| Compound | Space group | System | Method | Unit-cell edge length a [angstrom] | b-axis lattice constant [angstrom] | Unit-cell parameter c [angstrom] | Average nearest-neighbor distance at the 14-coordinate dopant site [angstrom] | Atomic volume change ΔΩ/Ω0 [%] |
|---|---|---|---|---|---|---|---|---|
| IrCu₂Al₃ | C2/m, #12 | Ge-for-Al substitution (14-fold site), 1 in 12 | DFT (PBEsol) | 4.253 | 12.51 | 2.969 | 2.770 | 0.702 |